Simulation summary

CeScO3 (space group Pnma) by r²SCAN → maximum local magnetic moment 0.92 μ_B
manganese oxide Mn9O10 (space group P2) by r²SCAN+U → maximum local magnetic moment 4.01 μ_B, μ0M 0.14 T, energy of the lowest non-ferromagnetic order relative to the ferromagnetic state -91.6 meV per magnetic atom